Calculated properties

## wurtzite GaN (P63mc), As on N's site next to Zn on Ga's site, charge -1, atom: Zn with 3 N at 2.00 Å and 1 As at 2.26 Å, part of the defect
PBEsol ΔSCF on r²SCAN geometries results
remark: such values missed their lab check, which had only other elements
core-level Zn 2p binding-energy shift (relative to Zn on Ga's site at charge -1): 0.19 eV

## the gas-phase reaction Hf(MeCp)2(CH3)2 + SiH3OSiOSiH3 → Hf(Si(CH3)(OSiH3)2)(MeCp)2(CH3), second reactant: a molecular model of a twofold Si, which is a silylene; surface modeled: silica
PW6B95-D3(BJ)//ωB97X-D3(BJ) results
remark: not checked against measurements
activation enthalpy at 298 K (from separated reactants, singlet path): -32.3 kJ/mol

## Al(CH3)2Cl adsorbed on Al-terminated θ-CuAl2(001) precovered with 2.2 dmap per nm², 1.83 nm² cell, dmap: 1-dimethylamino-2-propoxide
RPBE//rev-vdW-DF2 results
remark: the same calculation in rev-vdW-DF2 missed its lab check on clean surfaces; the surface itself rearranges
adsorption energy (negative if bound): -0.41 eV

## monoclinic Ga2O3, vanadium at the Ga position, charge 0, spin 1, on the Ga site with 6 O at a mean 2.00 Å, about Cs symmetry, nucleus: Ga with 4 O at 1.83 to 1.86 Å, 3.43 Å from the atom with the most spin, mean of 2 alike
HSE06 hybrid DFT results
remark: the isotropic part lacks core polarization
isotropic ⁶⁹Ga hyperfine coupling a: 6.14 MHz
axial ⁶⁹Ga hyperfine coupling b (A∥ = a + 2b): 0.61 MHz